Within r2SCAN, Y2GaSi2 [P4/mbm] is found to have an avg. Bader vol. (Y) of 16.0 Å3, an avg. Bader vol. (Ga) of 23.1 Å3 and an avg. Bader vol. (Si) of 23.8 Å3.